orthorhombic Pd2Zn [Pnma]
functional: isotropic Eliashberg theory in r2SCAN
r2SCAN-based isotropic Migdal–Eliashberg critical temperature corrected for spin-orbit interaction where applicable: 0.0 K

cubic Ti3NiAl2O [Fd-3m]
functional: isotropic Eliashberg theory in r2SCAN
r2SCAN-based isotropic Migdal–Eliashberg critical temperature corrected for spin-orbit interaction where applicable: 0.5 K

orthorhombic Ti3GeN [Cmcm]
functional: isotropic Eliashberg theory in r2SCAN
r2SCAN-based isotropic Migdal–Eliashberg critical temperature corrected for spin-orbit interaction where applicable: 0.0 K

NdRu3B2 [P6/mmm]
functional: isotropic Eliashberg theory in r2SCAN
r2SCAN-based isotropic Migdal–Eliashberg critical temperature corrected for spin-orbit interaction where applicable: 2.7 K

tetragonal Nb2Ru3Cd [P4/mmm]
functional: isotropic Eliashberg theory in r2SCAN
r2SCAN-based isotropic Migdal–Eliashberg critical temperature corrected for spin-orbit interaction where applicable: 0.0 K

orthorhombic Sc4ZnS2 [Cmcm]
functional: isotropic Eliashberg theory in r2SCAN
r2SCAN-based isotropic Migdal–Eliashberg critical temperature corrected for spin-orbit interaction where applicable: 1.2 K

Zr2InN [P63/mmc]
functional: isotropic Eliashberg theory in r2SCAN
r2SCAN-based isotropic Migdal–Eliashberg critical temperature corrected for spin-orbit interaction where applicable: 0.5 K

tetragonal Y2MgPd2 [P4/mbm]
functional: isotropic Eliashberg theory in r2SCAN
r2SCAN-based isotropic Migdal–Eliashberg critical temperature corrected for spin-orbit interaction where applicable: 0.5 K

Sr2CaRh [Pnma], spin-orbit: if heavy
functional: isotropic Eliashberg theory in r2SCAN
r2SCAN-based isotropic Migdal–Eliashberg critical temperature corrected for spin-orbit interaction where applicable: 0.0 K

rhombohedral Sc3Zr5N8 [R-3m]
functional: isotropic Eliashberg theory in r2SCAN
r2SCAN-based isotropic Migdal–Eliashberg critical temperature corrected for spin-orbit interaction where applicable: 6.3 K

monoclinic Dy2BC [C2/m]
functional: isotropic Eliashberg theory in r2SCAN
r2SCAN-based isotropic Migdal–Eliashberg critical temperature corrected for spin-orbit interaction where applicable: 0.2 K

trigonal V2C [P-3m1]
functional: isotropic Eliashberg theory in r2SCAN
r2SCAN-based isotropic Migdal–Eliashberg critical temperature corrected for spin-orbit interaction where applicable: 0.0 K

hexagonal Zr2BS [P63/mmc]
functional: isotropic Eliashberg theory in r2SCAN
r2SCAN-based isotropic Migdal–Eliashberg critical temperature corrected for spin-orbit interaction where applicable: 0.3 K

cubic Y3MgO [Pm-3m]
functional: isotropic Eliashberg theory in r2SCAN
r2SCAN-based isotropic Migdal–Eliashberg critical temperature corrected for spin-orbit interaction where applicable: 0.0 K

Sc3ZrN3 [I-43m]
functional: isotropic Eliashberg theory in r2SCAN
r2SCAN-based isotropic Migdal–Eliashberg critical temperature corrected for spin-orbit interaction where applicable: 0.0 K

rhombohedral Pd3Ge4 [R-3m]
functional: isotropic Eliashberg theory in r2SCAN
r2SCAN-based isotropic Migdal–Eliashberg critical temperature corrected for spin-orbit interaction where applicable: 5.6 K